Simulation summary

DFT (PBE) gives vacancy-ordered double perovskite cesium hexabromoplatinate(IV) (Fm-3m) a cell volume per atom of 37.5 Å3/atom.